First-principles data

Task: estimate the DFT-PBE result for wurtzite CuCl (+1% (0001) biaxial strain, out-of-plane dimension fixed).
Answer: strain energy E_s 0.848 meV/atom and average of the two in-plane principal stresses (tension taken as positive) 0.981 GPa

Task: estimate the PET-OMat-S (machine-learned potential) result for Co2Ni3Cu2 [Cm, #8] (ε_[001] = +1.6%, uniaxial).
Answer: strain energy E_s 1.292 meV/atom and axial stress under uniaxial loading (tensile positive) 2.374 GPa

Q: What does optB86b-vdW give for rutile TiO2 [P4_2/mnm, #136] (+3% (100) biaxial strain)?
A: The strain energy E_s is 18.08 meV/atom and the average of the two in-plane principal stresses (tension taken as positive) is 9.559 GPa.

Q: What does EAM (force field) give for WRe [Cmmm, #65] (+2% (100) biaxial strain, out-of-plane dimension fixed)?
A: The strain energy E_s is 35.14 meV/atom and the average of the two in-plane principal stresses (tension taken as positive) is 17.01 GPa.

Task: estimate the MACE-MPA-0 (machine-learned potential) result for a nanosheet of Hf3Se5Te (in-plane strain: +2.4%, biaxial).
Answer: strain energy E_s 10.32 meV/atom and average in-plane stress (tensile positive) 1.560 N/m

Task: estimate the PET-OMat-S (machine-learned potential) result for ordered Mg0.5Cd0.25Zn0.25O [P3m1, #156] (+2.4% (11-20) biaxial strain).
Answer: strain energy E_s 7.833 meV/atom and average of the two in-plane principal stresses (tension taken as positive) 4.013 GPa

Q: What does DFT-r2SCAN give for alpha-Zn3V2O8 (+2.4% (100) biaxial strain)?
A: The strain energy E_s is 8.626 meV/atom and the average of the two in-plane principal stresses (tension taken as positive) is 5.309 GPa.

Q: What does DFT-PBE give for RbAgGeF6 [P3m1, #156] (ε_[0001] = +1.6%, uniaxial)?
A: The strain energy E_s is -0.127 meV/atom and the axial stress under uniaxial loading (tensile positive) is 0.213 GPa.